O at an interstitial site near the interface between (11$\bar{2}$0)-oriented 4H-SiC and its SiO$_{2}$ overlayer (host a-SiO$_{2}$, depth from interface 1: 0.8 Å, bonded neighbors: 2 Si at q = 0, 2 Si at q = -2) was studied in DFT-r2SCAN (remark: one site in one model; shallow levels aren't counted; includes a wider rearrangement of the stack; its rebonding leaves an atom further out short of a bond; the defect moves or rebonds away from this site; its depth differs with its charge), where its thermodynamically stable charge state with E$_{F}$ at the 4H-SiC valence band maximum equals 0.00 e and its q(E$_{F}$ = E$_{C}$), 4H-SiC equals -2 e.